Computed values

At the B3LYP-D4/C-PCM level, the second reaction intermediate (IM2) in the aqueous-phase Sc–O scission of the Sc2O3 model cluster ScCl2(H2O)-OSc(OH)2(H2O) by H3PO4 (3 further explicit waters, etchant at 1 mol/L, a path on which the metal first binds the new group; at this point: with the bond whole and a new group other than water on the metal) shows a Sc-O bond distance (bond to the leaving group) of 2.363 angstrom.